Relaxed structures from a DFT study of Ti on C's site at the 30° Shockley partial in C (Fd-3m)

They can include metastable forms and reference structures, such as a clean host or a free molecule. Learned potentials proposed many of the starting structures, and made any amorphous part.

The defect in the perfect supercell (C575Ti, charge +1, net moment 1 μB), relaxed in r2SCAN:
576
Lattice="13.0796 -12.3316 0 13.0796 12.3316 0 0 0 10.0687" pbc="T T T"
C 13.081 -10.787 0.001
C 14.532 -10.278 0.001
C 10.174 -8.727 0.001
C 14.529 -8.736 0.001
C 11.626 -8.217 0.001
C 15.979 -8.228 0.001
C 7.266 -6.675 0
C 11.624 -6.677 0
C 15.976 -6.685 0.003
C 8.719 -6.163 0.001
C 13.076 -6.166 0.001
C 17.423 -6.177 0.006
C 8.719 -4.622 0
C 13.074 -4.624 0.001
C 17.395 -4.625 0.024
C 5.814 -4.11 0
C 10.171 -4.111 0
C 14.523 -4.111 0.003
C 18.838 -4.123 0.016
C 5.814 -2.569 -0.001
C 10.172 -2.569 0
C 14.528 -2.569 0.001
C 18.881 -2.558 0
C 23.257 -2.559 0.009
C 2.908 -2.056 0
C 7.266 -2.056 0
C 11.625 -2.057 0
C 15.98 -2.054 0.002
C 20.333 -1.987 0.023
C 2.907 -0.515 0
C 7.267 -0.516 0
C 11.626 -0.517 0
C 15.983 -0.511 0.001
C 20.329 -0.459 0.028
C 24.711 -0.505 0.001
C 0.003 0.002 0.001
C 4.359 -0.003 0
C 8.72 -0.004 0
C 13.079 -0.002 0.001
C 17.435 0.006 0.003
C 21.802 0.025 0.009
C 4.358 1.537 0
C 8.721 1.537 0
C 13.081 1.539 0
C 17.437 1.548 0.001
C 21.801 1.56 0.004
C 5.812 2.048 0.001
C 10.176 2.047 0
C 14.533 2.054 0.001
C 18.889 2.067 0.003
C 23.255 2.066 0.002
C 5.808 3.587 0.001
C 10.178 3.586 0.001
C 14.535 3.596 -0.001
C 18.891 3.606 0.001
C 7.265 4.101 0.002
C 11.631 4.103 0
C 15.987 4.112 0
C 20.345 4.117 0.001
C 7.261 5.64 0.007
C 11.635 5.645 0.001
C 15.989 5.653 -0.001
C 8.74 6.128 0.03
C 13.086 6.162 0
C 17.441 6.168 0
C 13.089 7.706 0.001
C 17.442 7.709 -0.001
C 10.209 8.21 0.031
C 14.539 8.22 -0.001
C 14.536 9.763 -0.001
C 11.631 10.28 0.002
C 8.842 7.613 0.201
C 12.353 -10.274 1.26
C 12.352 -8.732 1.259
C 16.709 -8.739 1.259
C 9.446 -8.216 1.26
C 13.803 -8.222 1.26
C 9.445 -6.675 1.259
C 13.801 -6.68 1.26
C 18.159 -6.686 1.261
C 6.54 -6.163 1.259
C 10.898 -6.164 1.259
C 15.251 -6.169 1.262
C 6.541 -4.622 1.258
C 10.897 -4.623 1.259
C 15.243 -4.625 1.266
C 19.613 -4.633 1.263
C 7.993 -4.11 1.259
C 12.348 -4.111 1.26
C 16.686 -4.112 1.27
C 21.083 -4.12 1.294
C 3.635 -2.568 1.258
C 7.993 -2.569 1.258
C 12.351 -2.57 1.259
C 16.704 -2.567 1.262
C 21.078 -2.557 1.264
C 5.087 -2.056 1.258
C 9.446 -2.057 1.259
C 13.803 -2.056 1.26
C 18.16 -2.051 1.262
C 22.529 -2.048 1.264
C 0.73 -0.512 1.259
C 5.087 -0.515 1.258
C 9.447 -0.516 1.258
C 13.805 -0.515 1.259
C 18.161 -0.504 1.263
C 22.528 -0.502 1.262
C 2.181 0 1.259
C 6.54 -0.004 1.259
C 10.9 -0.005 1.259
C 15.257 0.001 1.26
C 19.61 0.03 1.274
C 23.982 0.006 1.261
C 2.179 1.541 1.259
C 6.539 1.536 1.259
C 10.902 1.535 1.258
C 15.259 1.542 1.259
C 23.98 1.548 1.26
C 19.614 1.562 1.267
C 7.993 2.047 1.259
C 3.632 2.052 1.259
C 12.355 2.05 1.259
C 16.711 2.058 1.26
C 21.071 2.067 1.263
C 7.995 3.586 1.261
C 12.357 3.592 1.258
C 16.713 3.6 1.259
C 21.072 3.606 1.26
C 5.083 4.104 1.26
C 9.456 4.086 1.269
C 13.809 4.108 1.259
C 18.165 4.116 1.26
C 9.461 5.611 1.274
C 13.812 5.65 1.258
C 18.167 5.656 1.258
C 6.535 6.157 1.262
C 10.913 6.154 1.264
C 15.264 6.165 1.258
C 10.94 7.706 1.275
C 15.265 7.708 1.258
C 12.376 8.219 1.268
C 16.716 8.222 1.258
C 12.361 9.765 1.261
C 13.811 10.278 1.259
C 13.08 -10.788 2.517
C 14.532 -10.277 2.518
C 10.172 -8.73 2.518
C 14.531 -8.735 2.518
C 11.624 -8.219 2.518
C 15.983 -8.224 2.518
C 7.266 -6.674 2.518
C 11.623 -6.678 2.518
C 15.981 -6.682 2.518
C 8.719 -6.163 2.518
C 13.075 -6.166 2.519
C 17.434 -6.17 2.519
C 8.719 -4.622 2.517
C 13.072 -4.624 2.519
C 17.431 -4.626 2.52
C 5.814 -4.11 2.517
C 10.171 -4.11 2.518
C 14.522 -4.112 2.521
C 18.888 -4.113 2.519
C 5.814 -2.569 2.517
C 10.172 -2.57 2.517
C 14.528 -2.569 2.519
C 18.891 -2.568 2.518
C 23.258 -2.566 2.52
C 2.909 -2.055 2.517
C 7.266 -2.057 2.517
C 11.625 -2.058 2.517
C 15.982 -2.054 2.52
C 20.345 -2.049 2.52
C 2.908 -0.514 2.517
C 7.267 -0.516 2.517
C 11.627 -0.517 2.517
C 15.983 -0.512 2.519
C 20.344 -0.502 2.521
C 24.709 -0.51 2.518
C 0.002 0.002 2.518
C 4.36 -0.002 2.517
C 8.72 -0.005 2.517
C 13.079 -0.003 2.518
C 17.435 0.004 2.52
C 21.799 0.008 2.52
C 4.359 1.539 2.517
C 8.721 1.535 2.517
C 13.082 1.538 2.517
C 17.438 1.547 2.519
C 21.799 1.55 2.519
C 10.177 2.043 2.519
C 5.813 2.051 2.518
C 14.534 2.054 2.518
C 18.889 2.067 2.522
C 23.252 2.06 2.519
C 5.812 3.592 2.517
C 10.18 3.579 2.52
C 14.536 3.595 2.516
C 18.891 3.606 2.519
C 7.266 4.103 2.518
C 11.632 4.101 2.519
C 15.987 4.112 2.517
C 20.345 4.117 2.519
C 7.266 5.645 2.519
C 11.637 5.644 2.518
C 15.99 5.653 2.516
C 8.723 6.153 2.522
C 13.089 6.162 2.519
C 17.441 6.168 2.517
C 8.722 7.706 2.542
C 13.097 7.707 2.52
C 17.443 7.709 2.516
C 10.184 8.221 2.522
C 14.544 8.221 2.519
C 14.538 9.764 2.517
C 11.631 10.279 2.518
C 12.353 -10.275 3.776
C 12.351 -8.733 3.776
C 16.711 -8.737 3.776
C 9.445 -8.217 3.776
C 13.804 -8.222 3.776
C 9.445 -6.676 3.776
C 13.802 -6.68 3.776
C 18.163 -6.683 3.776
C 6.54 -6.162 3.776
C 10.897 -6.165 3.776
C 15.255 -6.168 3.776
C 6.54 -4.622 3.775
C 10.896 -4.623 3.776
C 15.253 -4.625 3.776
C 19.617 -4.628 3.776
C 7.992 -4.11 3.776
C 12.347 -4.111 3.776
C 16.707 -4.112 3.777
C 21.075 -4.113 3.774
C 3.636 -2.568 3.775
C 7.993 -2.569 3.775
C 12.35 -2.57 3.776
C 16.71 -2.568 3.777
C 21.074 -2.566 3.777
C 5.088 -2.056 3.776
C 9.446 -2.058 3.776
C 13.803 -2.056 3.777
C 18.164 -2.054 3.778
C 22.528 -2.052 3.776
C 0.729 -0.512 3.775
C 5.087 -0.515 3.775
C 9.447 -0.518 3.775
C 13.805 -0.515 3.776
C 18.164 -0.51 3.777
C 22.527 -0.508 3.776
C 2.181 0 3.776
C 6.54 -0.003 3.776
C 10.901 -0.007 3.776
C 15.257 0.001 3.777
C 19.617 0.007 3.778
C 23.98 0.003 3.776
C 2.18 1.541 3.776
C 6.54 1.537 3.775
C 10.904 1.53 3.775
C 15.259 1.542 3.776
C 23.98 1.546 3.776
C 19.617 1.551 3.777
C 7.994 2.048 3.775
C 12.356 2.049 3.776
C 3.632 2.053 3.776
C 16.711 2.058 3.777
C 21.072 2.062 3.777
C 7.995 3.589 3.774
C 12.36 3.59 3.774
C 16.713 3.6 3.776
C 21.072 3.603 3.776
C 5.085 4.106 3.776
C 9.451 4.096 3.774
C 13.811 4.107 3.775
C 18.165 4.117 3.776
C 9.452 5.639 3.772
C 13.815 5.649 3.774
C 18.167 5.657 3.776
C 6.538 6.16 3.775
C 10.907 6.159 3.774
C 15.266 6.165 3.775
C 10.913 7.706 3.772
C 15.27 7.708 3.774
C 12.365 8.22 3.774
C 16.718 8.222 3.775
C 12.359 9.764 3.775
C 13.811 10.277 3.775
C 13.08 -10.788 5.034
C 14.532 -10.277 5.034
C 10.172 -8.73 5.034
C 14.531 -8.735 5.034
C 11.624 -8.219 5.034
C 15.983 -8.224 5.034
C 7.266 -6.674 5.034
C 11.624 -6.678 5.034
C 15.981 -6.682 5.034
C 8.719 -6.163 5.035
C 13.075 -6.166 5.034
C 17.434 -6.17 5.033
C 8.719 -4.622 5.034
C 13.073 -4.624 5.033
C 17.431 -4.627 5.034
C 5.814 -4.11 5.035
C 10.171 -4.11 5.035
C 14.523 -4.112 5.032
C 18.889 -4.114 5.035
C 5.814 -2.569 5.034
C 10.172 -2.57 5.034
C 14.528 -2.569 5.034
C 18.892 -2.569 5.037
C 23.259 -2.566 5.03
C 2.909 -2.055 5.034
C 7.266 -2.057 5.034
C 11.625 -2.058 5.035
C 15.982 -2.054 5.034
C 20.346 -2.051 5.037
C 2.908 -0.514 5.034
C 7.267 -0.516 5.034
C 11.627 -0.518 5.034
C 15.984 -0.512 5.034
C 20.345 -0.504 5.034
C 24.709 -0.51 5.033
C 0.002 0.002 5.034
C 4.36 -0.002 5.034
C 8.72 -0.005 5.034
C 13.079 -0.003 5.035
C 17.436 0.004 5.034
C 21.799 0.007 5.034
C 4.359 1.539 5.034
C 8.721 1.534 5.033
C 13.082 1.538 5.034
C 17.438 1.547 5.034
C 21.799 1.55 5.034
C 10.178 2.042 5.031
C 5.813 2.05 5.034
C 14.534 2.054 5.035
C 18.889 2.067 5.033
C 23.252 2.06 5.034
C 5.812 3.591 5.033
C 10.181 3.577 5.027
C 14.536 3.595 5.034
C 18.891 3.606 5.033
C 7.266 4.102 5.032
C 11.633 4.1 5.031
C 15.988 4.112 5.035
C 20.345 4.117 5.034
C 7.267 5.643 5.03
C 11.639 5.643 5.028
C 15.99 5.653 5.034
C 8.724 6.149 5.023
C 13.09 6.162 5.031
C 17.441 6.168 5.035
C 8.726 7.703 4.998
C 13.099 7.706 5.026
C 17.443 7.709 5.034
C 10.187 8.22 5.023
C 14.544 8.221 5.031
C 14.538 9.764 5.033
C 11.632 10.278 5.033
C 12.353 -10.274 6.293
C 12.352 -8.732 6.292
C 16.709 -8.739 6.292
C 9.446 -8.216 6.293
C 13.803 -8.222 6.292
C 9.445 -6.675 6.292
C 13.801 -6.68 6.292
C 18.159 -6.687 6.29
C 6.54 -6.163 6.293
C 10.898 -6.164 6.293
C 15.251 -6.169 6.291
C 6.54 -4.622 6.293
C 10.897 -4.623 6.293
C 15.244 -4.625 6.287
C 19.614 -4.637 6.29
C 7.993 -4.11 6.293
C 12.348 -4.111 6.293
C 16.688 -4.113 6.284
C 21.089 -4.128 6.252
C 3.635 -2.568 6.292
C 7.993 -2.569 6.293
C 12.351 -2.57 6.293
C 16.705 -2.568 6.292
C 21.082 -2.56 6.292
C 5.087 -2.056 6.293
C 9.446 -2.057 6.293
C 13.803 -2.056 6.293
C 18.162 -2.052 6.294
C 22.531 -2.049 6.29
C 0.73 -0.512 6.292
C 5.087 -0.515 6.292
C 9.447 -0.517 6.293
C 13.805 -0.515 6.293
C 18.162 -0.505 6.292
C 22.529 -0.503 6.291
C 2.181 0 6.292
C 6.54 -0.004 6.293
C 10.9 -0.005 6.293
C 15.258 0.001 6.293
C 19.611 0.027 6.283
C 23.982 0.006 6.292
C 2.179 1.541 6.292
C 6.539 1.536 6.292
C 10.902 1.534 6.292
C 15.259 1.542 6.293
C 23.98 1.548 6.292
C 19.614 1.561 6.287
C 7.993 2.047 6.291
C 3.632 2.052 6.292
C 12.355 2.05 6.293
C 16.712 2.058 6.293
C 21.071 2.067 6.291
C 7.995 3.585 6.288
C 12.358 3.591 6.291
C 16.713 3.6 6.293
C 21.072 3.606 6.292
C 5.083 4.103 6.292
C 9.457 4.081 6.279
C 13.81 4.108 6.292
C 18.165 4.116 6.293
C 9.465 5.603 6.266
C 13.813 5.65 6.291
C 18.167 5.656 6.293
C 6.536 6.155 6.29
C 10.916 6.151 6.283
C 15.264 6.165 6.292
C 10.947 7.704 6.266
C 15.266 7.708 6.292
C 12.379 8.219 6.279
C 16.716 8.222 6.293
C 12.361 9.764 6.289
C 13.811 10.278 6.292
C 8.874 7.581 7.307
C 15.976 -6.685 7.549
C 17.423 -6.178 7.547
C 17.396 -4.626 7.531
C 18.839 -4.125 7.543
C 23.256 -2.561 7.543
C 20.337 -1.992 7.544
C 20.332 -0.461 7.53
C 21.803 0.025 7.547
C 21.801 1.56 7.549
C 5.808 3.587 7.55
C 10.179 3.584 7.548
C 7.265 4.1 7.549
C 7.262 5.638 7.543
C 11.636 5.644 7.547
C 8.746 6.115 7.512
C 13.086 6.162 7.55
C 13.09 7.705 7.548
C 10.216 8.204 7.514
C 13.08 -10.787 7.551
C 14.532 -10.278 7.551
C 10.174 -8.727 7.551
C 14.529 -8.736 7.551
C 11.626 -8.217 7.551
C 15.979 -8.228 7.551
C 7.266 -6.674 7.551
C 11.624 -6.677 7.551
C 8.719 -6.163 7.552
C 13.076 -6.165 7.551
C 8.719 -4.622 7.551
C 13.074 -4.624 7.551
C 5.814 -4.11 7.552
C 10.171 -4.11 7.552
C 14.523 -4.111 7.551
C 5.814 -2.569 7.551
C 10.172 -2.569 7.551
C 14.528 -2.569 7.551
C 18.882 -2.56 7.558
C 2.908 -2.056 7.551
C 7.266 -2.057 7.552
C 11.625 -2.057 7.552
C 15.981 -2.054 7.552
C 2.907 -0.515 7.551
C 7.267 -0.516 7.551
C 11.627 -0.516 7.551
C 15.983 -0.511 7.551
C 24.711 -0.506 7.55
C 0.003 0.002 7.551
C 4.359 -0.003 7.551
C 8.72 -0.004 7.552
C 13.079 -0.002 7.552
C 17.436 0.005 7.552
C 4.358 1.537 7.551
C 8.721 1.537 7.551
C 13.081 1.539 7.551
C 17.437 1.548 7.551
C 5.812 2.048 7.55
C 10.176 2.046 7.551
C 14.533 2.054 7.552
C 18.889 2.067 7.551
C 23.255 2.066 7.551
C 14.535 3.596 7.551
C 18.891 3.606 7.551
C 11.631 4.103 7.55
C 15.987 4.112 7.552
C 20.345 4.117 7.552
C 15.989 5.653 7.551
C 17.441 6.168 7.552
C 17.442 7.709 7.551
C 14.539 8.22 7.551
C 14.536 9.763 7.551
C 11.63 10.279 7.55
C 12.357 -10.268 8.81
C 12.354 -8.729 8.81
C 16.702 -8.749 8.81
C 9.446 -8.216 8.811
C 13.804 -8.22 8.81
C 9.446 -6.675 8.81
C 13.802 -6.679 8.81
C 18.137 -6.723 8.81
C 6.54 -6.163 8.81
C 10.898 -6.164 8.81
C 15.253 -6.168 8.811
C 19.351 -4.731 8.818
C 6.54 -4.622 8.81
C 10.897 -4.623 8.81
C 15.247 -4.624 8.811
C 7.993 -4.11 8.81
C 12.349 -4.111 8.811
C 16.692 -4.111 8.812
Ti 21.065 -4.057 8.757
C 3.635 -2.568 8.809
C 7.993 -2.569 8.81
C 12.351 -2.57 8.81
C 16.703 -2.567 8.811
C 21.072 -2.227 8.825
C 5.087 -2.056 8.81
C 9.446 -2.057 8.81
C 13.803 -2.056 8.811
C 18.157 -2.049 8.813
C 22.545 -1.992 8.815
C 0.727 -0.514 8.81
C 5.087 -0.515 8.81
C 9.447 -0.516 8.81
C 13.805 -0.514 8.81
C 18.16 -0.503 8.812
C 22.555 -0.461 8.811
C 2.179 -0.003 8.81
C 6.54 -0.003 8.81
C 10.9 -0.005 8.81
C 15.258 0.001 8.811
C 19.61 0.025 8.813
C 23.995 0.027 8.811
C 2.177 1.537 8.81
C 6.539 1.537 8.81
C 10.902 1.535 8.81
C 15.259 1.543 8.81
C 19.615 1.56 8.811
C 23.988 1.56 8.81
C 3.627 2.046 8.81
C 7.993 2.05 8.81
C 12.355 2.051 8.81
C 16.711 2.059 8.811
C 21.072 2.066 8.811
C 7.994 3.591 8.809
C 12.357 3.592 8.809
C 16.713 3.6 8.81
C 21.072 3.606 8.81
C 5.068 4.085 8.81
C 9.451 4.099 8.809
C 13.809 4.108 8.81
C 18.165 4.116 8.811
C 9.459 5.637 8.808
C 13.811 5.65 8.809
C 18.167 5.656 8.81
C 6.494 6.123 8.812
C 10.908 6.156 8.809
C 15.263 6.165 8.81
C 10.913 7.696 8.808
C 15.265 7.708 8.809
C 12.361 8.218 8.809
C 16.715 8.222 8.81
C 12.355 9.762 8.81
C 13.808 10.276 8.81
